DFT-LDA run on In4Al3P6Sb (space group Cm) (remark: doubtful: it includes the strain energy of another functional's geometry) finished: formation enthalpy = -0.31 eV per atom
DFT (PBEsol) run on MoVB₄ (space group P6/mmm) finished: formation enthalpy = -0.57 eV per atom
DFT (PBEsol) run on Hf₂RhCu (space group P4/mmm) finished: formation enthalpy = -0.47 eV per atom
RPA@r2SCAN run on NbPt4 (space group I4/m) finished: formation enthalpy = -0.56 eV per atom
r2SCAN meta-GGA run on La₂AgSi (space group Fm3̄m) finished: formation enthalpy = -0.47 eV per atom
r2SCAN meta-GGA run on BeZnSnPbAs₄ (space group I4̄) finished: formation enthalpy = -0.19 eV per atom
DFT (PBEsol) run on Nb2WZn (space group P4/mmm) finished: formation enthalpy = -0.02 eV per atom
DFT (PBEsol) run on MoNi₅ (space group P6̄2m) finished: formation enthalpy = -0.06 eV per atom
HSE06 hybrid DFT run on MgCd₅Te₆ (space group Pm) finished: formation enthalpy = -0.67 eV per atom
MS-B86bl run on In₃Al₃P₅Sb (space group P3m1) finished: formation enthalpy = -0.32 eV per atom
r2SCAN+SOC run on Zr₃ScAu₄ (space group I4mm) finished: formation enthalpy = -0.64 eV per atom
r2SCAN+SOC run on Ta₂W₄Nb (space group R3̄m) finished: formation enthalpy = -0.06 eV per atom